Simulation summary

At the r2SCAN level, the (100) facet of BaPdGe3 (space group I4mm, no. 107) (BaPdGe3 termination above BaPdGe3) shows an outer atoms move out from slab middle (Ba) of 0.09 Å and an outer atoms move out from slab middle (Pd) of -0.24 Å. At the r²SCAN with HSE06 band edges level, substitutional Br on the Se site in CdBeSe2 (space group Pna21, no. 33) (site 4a at 0.05 0.6 0.66) (remark: further charges may be stable) shows a transition level above valence band (+1/-1) of 2.66 eV and a transition level below conduction band (+1/-1) of 0.16 eV. According to r2SCAN, the (010) facet of ordered Cd0.75Zn0.25O (space group Pmn21, no. 31) (Cd2O2 termination above CdZnO) has a filled surface states above valence top of 0.17 eV and a tensile surface stress averaged over directions of -1.1 N/m. According to r2SCAN, the (010) facet of La4Mg7Ge6 (space group C2/m, no. 12) (La4Mg7Ge6 termination above La4Mg7Ge6) has a work function of 3.55 eV. At the r²SCAN with HSE06 band edges level, antisite Sc on the W sublattice in orthorhombic Sc2W3O12 (site 8d at 0.14 0.4 0.38) (remark: further charges may be stable) shows a unpaired electrons (charge +3) of 2, a unpaired electrons (charge +2) of 1, a unpaired electrons (charge 0) of 1, a unpaired electrons (charge -1) of 0.00 and a unpaired electrons (charge -3) of 0.00. According to r²SCAN with HSE06 band edges, W on V's site in V2WO8 (space group Cm) (site 2a at 0.38 0 0.21, in the growth that favours it most) (remark: further charges may be stable) has a formation energy with Fermi level at valence band top (charge +1) of -2.33 eV. According to r²SCAN+rVV10 with HSE06 band edges, an Ag monovacancy in Ag3TaS4 (space group P-43m, no. 215) has a unpaired electrons (charge 0) of 1 and a unpaired electrons (charge -1) of 0.00. At the r2SCAN level, a random alloy of Co0.5Rh1.5MnSn (space group Fm-3m) shows a volume of 14.9 Å³/atom.